Compound & System & Theory & Remark & Result \\
\hline
P/1H-WS$_{2}$ (one P atom, pristine free-standing monolayer) & at the transition state for passing through & r2SCAN+rVV10 & - & distance along the surface normal from the sheet mid-plane 0.02 Å; Bader charge q on the P atom 0.20 e; on-site magnetic moment of P within the PAW radius 0.00 μB; distance from the guest P to the nearest W atom in the sheet 2.21 Å; maximum atomic displacement in the sheet 0.38 Å; sheet distortion energy ΔE$_{dist}$ 3.86 eV \\
one scandium atom on an unsupported 1T-TiS$_{2}$ monolayer with two sulfur vacancies, one on each side, at the closest possible distance & where it lands & r2SCAN+rVV10 & this method missed its lab check & atom–sheet distance, measured from the sheet's mid-plane 2.21 Å \\
one N atom on free-standing graphene with a divacancy whose 4 rim atoms each carry one H & where it lands & r2SCAN+rVV10 & an electronic state is unsure & distance along the surface normal from the sheet mid-plane 0.61 Å; Bader charge q on the N atom -0.79 e; on-site magnetic moment of N within the PAW radius 0.66 μB; distance from the guest N to the nearest C atom in the sheet 1.47 Å; maximum atomic displacement in the sheet 1.49 Å; net magnetic moment 1 μB \\
single Na atom on free-standing monolayer 1H-MoSe$_{2}$ with a V_MoSe6 vacancy complex (one Mo and its six Se neighbours missing) & at the transition state for passing through & r2SCAN+rVV10 & - & atom–sheet distance, measured from the sheet's mid-plane 0.00 Å; Na Bader charge 0.79 e; Hirshfeld magnetic moment of Na 0.02 μB; total spin magnetic moment 1 μB; shortest Na–Mo interatomic distance 3.22 Å; E$_{def}$(sheet) 0.13 eV \\
one He atom on a suspended, one-atom-thick h-BN sheet with a divacancy & in its physisorption well & r2SCAN+rVV10 & - & distance along the surface normal from the sheet mid-plane 2.99 Å; lateral offset from the center of the defect 0.22 Å; Bader charge q on the He atom 0.00 e; distance from the guest He to the nearest N atom in the sheet 3.38 Å; distance from the guest He to the nearest B atom in the sheet 3.58 Å; maximum atomic displacement in the sheet 0.02 Å \\
one Sr atom on free-standing monolayer 1H-MoS2 with a 21.8° tilt boundary of pentagons and heptagons, with Mo-Mo bonds & where it lands & r2SCAN+rVV10 & this method missed its lab check & atom–sheet distance, measured from the sheet's mid-plane 2.98 Å \\
one He atom on free-standing monolayer 1H-MoS2 with a vacancy of one Mo and all its six S neighbours & in its physisorption well & r2SCAN+rVV10 & - & distance along the surface normal from the sheet mid-plane 3.45 Å; lateral offset from the center of the defect 0.06 Å; Bader charge q on the He atom -0.01 e; distance from the guest He to the nearest S atom in the sheet 3.83 Å; distance from the guest He to the nearest Mo atom in the sheet 4.59 Å; maximum atomic displacement in the sheet 0.00 Å \\
individual Sr atom on free-standing graphene with a pore-6 defect (six atoms of one ring removed), its 6 edge atoms each decorated with a single F & at the transition state for passing through & r2SCAN+rVV10 & - & atom–sheet distance, measured from the sheet's mid-plane 1.01 Å; Sr Bader charge 1.68 e; Hirshfeld magnetic moment of Sr 0.00 μB; total spin magnetic moment 0.0 μB; shortest Sr–F interatomic distance 2.25 Å; shortest Sr–C interatomic distance 2.62 Å \\
isolated Zr atom on substrate-free 1H-MoSe$_{2}$ single layer with two side-by-side through-thickness Se divacancies & at its deepest site & r2SCAN+rVV10 & at its deepest site the atom has taken the place of one Mo, which it pushed off & atom–sheet distance, measured from the sheet's mid-plane 0.37 Å; Zr Bader charge 1.56 e; Hirshfeld magnetic moment of Zr 0.00 μB; total spin magnetic moment 0.0 μB; shortest Zr–Mo interatomic distance 2.56 Å; shortest Zr–Se interatomic distance 2.64 Å \\
single F atom on pristine freestanding graphene & where it lands & r2SCAN+rVV10 & - & distance along the surface normal from the sheet mid-plane 1.76 Å; Bader charge q on the F atom -0.58 e; on-site magnetic moment of F within the PAW radius 0.07 μB; distance from the guest F to the nearest C atom in the sheet 1.53 Å; maximum atomic displacement in the sheet 0.47 Å \\
one Ca atom on a free-standing trigonal-prismatic (1H) MoSe$_{2}$ monolayer lacking one Se atom in the upper face and the Se atom directly beneath it & where it lands & r2SCAN+rVV10 & this method missed its lab check & atom–sheet distance, measured from the sheet's mid-plane 2.60 Å \\
one Re atom on free-standing graphene with a 555-777 divacancy & where it lands & r2SCAN+rVV10 & this method missed its lab check & atom–sheet distance, measured from the sheet's mid-plane 1.07 Å \\
one N atom on free-standing monolayer h-BN with a four-atom hole (one N and its three neighbours) whose 6 rim atoms each carry one H & where it lands & r2SCAN+rVV10 & bonds of the sheet break open & distance along the surface normal from the sheet mid-plane 1.04 Å; Bader charge q on the N atom -0.90 e; on-site magnetic moment of N within the PAW radius 0.39 μB; shortest distance from the guest N to the sheet's N 1.32 Å; distance from the guest N to the nearest B atom in the sheet 1.43 Å; maximum atomic displacement in the sheet 2.02 Å \\
H (one atom) on suspended graphene with a 21.8° tilt boundary of pentagons and heptagons & where it lands & r2SCAN+rVV10 & - & distance along the surface normal from the sheet mid-plane 1.46 Å; Bader charge q on the H atom 0.07 e; on-site magnetic moment of H within the PAW radius 0.00 μB; distance from the guest H to the nearest C atom in the sheet 1.11 Å; maximum atomic displacement in the sheet 0.74 Å; net magnetic moment 0.00 μB \\
one Se atom on free-standing graphene with a four-atom hole (one C and its three neighbours) & at the transition state for passing through & r2SCAN+rVV10 & bonds of the sheet break open & distance along the surface normal from the sheet mid-plane 0.00 Å; Bader charge q on the Se atom 0.67 e; on-site magnetic moment of Se within the PAW radius 0.00 μB; distance from the guest Se to the nearest C atom in the sheet 1.79 Å; maximum atomic displacement in the sheet 0.49 Å; sheet distortion energy ΔE$_{dist}$ 2.02 eV \\
one Cd atom on free-standing monolayer 1H-WSe2 with two neighbouring empty Se columns & at its deepest site & r2SCAN+rVV10 & - & atom–sheet distance, measured from the sheet's mid-plane 2.03 Å; Cd Bader charge 0.36 e; Hirshfeld magnetic moment of Cd 0.00 μB; total spin magnetic moment 0.0 μB; shortest Cd–W interatomic distance 2.74 Å; shortest Cd–Se interatomic distance 2.77 Å \\